La1 Pd6 Zr1 (P4/mmm), uniaxial strain ε = +1.5% along [100] | AM05 | electronic density of states near the Fermi level (within about 0.2 eV) 0.191 states/eV per atom